Within DFT-HSE06, a neutral N interstitial in Co2NiCuAl4 in Amm2 (32-atom cell) is found to have a mean density of states in a window of roughly ±0.4 eV centred on EF of 0.297 states/eV per atom.
The point defect V_{Ti}^0 in rhombohedral TiNbC in R-3m (supercell of 24 atoms) was studied in DFT-r2SCAN, where its mean density of states in a window of roughly ±0.4 eV centred on EF equals 0.588 states/eV per atom.
The point defect Ta_{Rh} in CsCl-type RhIn (doped with 12.5% tantalum) was studied in DFT-r2SCAN, where its mean density of states in a window of roughly ±0.4 eV centred on EF equals 0.595 states/eV per atom.
Within DFT-PBEsol, the point defect Si_{Ga} in rhombohedral Ca2Mg3Ga in R-3m (doped with 12.5% silicon) is found to have a mean density of states in a window of roughly ±0.4 eV centred on EF of 0.626 states/eV per atom.
The point defect V_{Nb}^0 (next to 3 Al, 3 Co, 9 Fe and 1 Nb) in trigonal Nb3Fe7CoAl in P3m1 (supercell of 36 atoms) was studied in DFT-PBEsol (remark: not the ground state), where its mean density of states in a window of roughly ±0.4 eV centred on EF equals 1.199 states/eV per atom, its near-EF spin polarization equals -3.04 %, its cell spin magnetic moment equals 19 Bohr magnetons and its largest local magnetic moment (spin contribution) equals 1.295 Bohr magnetons.
The point defect V_{Si}^0 in rhombohedral Ge6SiC in R3m (supercell of 32 atoms) was studied in SOGGA11, where its mean density of states in a window of roughly ±0.4 eV centred on EF equals 0.158 states/eV per atom.
tetragonal MgLa2Si2 in P4/mbm was studied in DFT-r2SCAN, where its mean density of states in a window of roughly ±0.4 eV centred on EF equals 0.359 states/eV per atom.
Fe substituting for Mn (6-fold site) in Cr3Mn3Te8 in R-3m (1 in 6) was studied in DFT-PBEsol, where its mean density of states in a window of roughly ±0.4 eV centred on EF equals 0.619 states/eV per atom, its near-EF spin polarization equals -19.89 %, its cell spin magnetic moment equals 40.85 Bohr magnetons and its largest local magnetic moment (spin contribution) equals 4.042 Bohr magnetons.
A neutral Ga interstitial in CaPd2GaGe in P4/nmm (30-atom cell) was studied in r²SCAN+SOC, where its mean density of states in a window of roughly ±0.4 eV centred on EF equals 0.453 states/eV per atom.
Within HISS, the point defect Lu_{Sc} (next to 5 As and 1 Te) in orthorhombic Sc4As3Te in Cmmm (1 out of 16) is found to have a mean density of states in a window of roughly ±0.4 eV centred on EF of 0.223 states/eV per atom.
The point defect Cl_{S} (site 3 of 4) in monoclinic NbWS2Se2 in Cm (1 out of 8) was studied in OFR2 (remark: doubtful: the average over energy may be far from the value at the Fermi level itself, and can even change the other way), where its mean density of states in a window of roughly ±0.4 eV centred on EF equals 0.381 states/eV per atom.
Within DFT-PBEsol, the point defect V_{Nb}^0 (15-fold site) in monoclinic Nb6CP2 in C2/m (supercell of 27 atoms) is found to have a mean density of states in a window of roughly ±0.4 eV centred on EF of 0.450 states/eV per atom.
Within GAM, Ta2Nb2W7Mo in P3m1 is found to have a mean density of states in a window of roughly ±0.4 eV centred on EF of 0.536 states/eV per atom.
Within r²SCAN+rVV10, Pd substituting for Ni in ZrNi2Si2 in I4/mmm (1 in 10) is found to have a mean density of states in a window of roughly ±0.4 eV centred on EF of 0.571 states/eV per atom.
The point defect Ti_{Mn} (6-fold site) in tetragonal Mn5NiS8 in I-4m2 (1 out of 10) was studied in DFT-PBEsol, where its mean density of states in a window of roughly ±0.4 eV centred on EF equals 0.537 states/eV per atom, its near-EF spin polarization equals -39.79 %, its cell spin magnetic moment equals 7.053 Bohr magnetons and its largest local magnetic moment (spin contribution) equals 3.392 Bohr magnetons.
Within DFT-r2SCAN, the point defect Cr_{Mn} in tetragonal Mn2Ga5 in P4/mbm (1 out of 12) is found to have a mean density of states in a window of roughly ±0.4 eV centred on EF of 0.358 states/eV per atom, a near-EF spin polarization of 7.20 %, a cell spin magnetic moment of 29.86 Bohr magnetons and a largest local magnetic moment (spin contribution) of 2.965 Bohr magnetons.
The point defect Ni_{Co} (site 1 of 7) in trigonal Co7Ag5Cu2 in P3m1 (doped with 14.3% nickel) was studied in vdW-DF2, where its mean density of states in a window of roughly ±0.4 eV centred on EF equals 0.777 states/eV per atom, its near-EF spin polarization equals -60.80 %, its cell spin magnetic moment equals 10.81 Bohr magnetons and its largest local magnetic moment (spin contribution) equals 1.736 Bohr magnetons.
The point defect V_{Mo}^0 (site 3 of 3) in trigonal NbMo3S2Se6 in P3m1 (supercell of 36 atoms) was studied in r²SCAN+rVV10, where its mean density of states in a window of roughly ±0.4 eV centred on EF equals 0.388 states/eV per atom.
The point defect Ge_{C} (next to 3 Mo and 3 Zr) in rhombohedral Zr2TiMoC4 in R3m (1 out of 16) was studied in DFT-PBEsol (remark: doubtful: the cell, or its vacuum, may be too small for this result), where its mean density of states in a window of roughly ±0.4 eV centred on EF equals 0.236 states/eV per atom.
Within DFT-HSE06, the point defect Al_{Pd} (4-fold site) in Fe2P-type Pd2Ge (doped with 16.7% aluminum) is found to have a mean density of states in a window of roughly ±0.4 eV centred on EF of 0.347 states/eV per atom.
Within WC, trigonal Ti8Si2C3N3 in P-3m1 is found to have a mean density of states in a window of roughly ±0.4 eV centred on EF of 0.322 states/eV per atom.
Within rVV10, the point defect Sc_{Zr} (site 1 of 2) in trigonal HfZrSe2Te2 in P3m1 (1 out of 6) is found to have a mean density of states in a window of roughly ±0.4 eV centred on EF of 0.251 states/eV per atom.
Within DFT-r2SCAN, the point defect Se_{S} in tetragonal HgFeC4N4S4 in I-4 (1 out of 8) is found to have a mean density of states in a window of roughly ±0.4 eV centred on EF of 0.104 states/eV per atom, a near-EF spin polarization of -99.97 %, a cell spin magnetic moment of 8 Bohr magnetons and a largest local magnetic moment (spin contribution) of 3.482 Bohr magnetons.
Within revTPSS, the point defect Al_{Cu}^0 (next to 6 Al and 8 Cu) in rhombohedral Cu4Al3 in R-3 (supercell of 28 atoms) is found to have a mean density of states in a window of roughly ±0.4 eV centred on EF of 0.261 states/eV per atom.
Within HISS, the point defect Na_{Sr} in rhombohedral Sr2RuRhO6 in R-3 (1 out of 6) (remark: doubtful: the cell isn't fully relaxed) is found to have a mean density of states in a window of roughly ±0.4 eV centred on EF of 0.013 states/eV per atom, a cell spin magnetic moment of 10 Bohr magnetons and a largest local magnetic moment (spin contribution) of 1.835 Bohr magnetons.
Within r²SCAN+D4, the point defect V_{O}^0 (next to 1 Al and 3 Ga) in cubic CuGa4AlO8 in F-43m (supercell of 28 atoms) is found to have a mean density of states in a window of roughly ±0.4 eV centred on EF of 0.187 states/eV per atom.
Within MS-B86bl, the point defect Tl_{In} (site 2 of 4) in orthorhombic RhIn5 in Pmma (1 out of 20) is found to have a mean density of states in a window of roughly ±0.4 eV centred on EF of 0.353 states/eV per atom.
rhombohedral Sc6MnZnN2 in R32 was studied in DFT-r2SCAN, where its mean density of states in a window of roughly ±0.4 eV centred on EF equals 0.556 states/eV per atom, its near-EF spin polarization equals -27.50 % and its largest local magnetic moment (spin contribution) equals 4.184 Bohr magnetons.
Within HSE03, tetragonal Sr2IrAuC in P4/mmm is found to have a mean density of states in a window of roughly ±0.4 eV centred on EF of 0.310 states/eV per atom.
The point defect V_{La}^0 (12-fold site) in orthorhombic La2Al2Ge in Cmcm (supercell of 30 atoms) was studied in DFT-r2SCAN, where its mean density of states in a window of roughly ±0.4 eV centred on EF equals 0.587 states/eV per atom.
Within DFT-HSE06, cubic RuRhAl2 in Fm-3m (remark: doubtful) is found to have a mean density of states in a window of roughly ±0.4 eV centred on EF of 0.244 states/eV per atom.
Within DFT-r2SCAN, the point defect Zn_{Cu} in triclinic Au5Cu2InSn8 in P-1 (1 out of 4) is found to have a mean density of states in a window of roughly ±0.4 eV centred on EF of 0.365 states/eV per atom.